DFT results

Formula & Symmetry & Functional & Remark & Elastic stiffness constant C11 [GPa] & Elastic stiffness constant C12 [GPa] & Elastic stiffness constant C13 [GPa] & Elastic stiffness constant C33 [GPa] & Elastic stiffness constant C44 [GPa] \\
\hline
ClF2Na & R-3m, no. 166 & GGA-PBEsol & doubtful: the cell is unstable against strain in DFT & -16.47 & 50.92 & 24.18 & 112.8 & -23.13 \\
As2CsCuGa & P-4m2, no. 115 & PET-OMAD-S (machine-learned potential) & - & 61.46 & 17.48 & 19.92 & 78.31 & -29.20 \\
Au3Cu3Sn2 & P-6m2, no. 187 & PET-OMat-S (machine-learned potential) & - & 55.65 & 117.6 & 88.38 & 141.2 & 42.56 \\
BrPb2Sb & P3m1, no. 156 & PET-MAD-S 1.6 (machine-learned potential) & - & 30.42 & 18.93 & 17.81 & 36.37 & -14.67 \\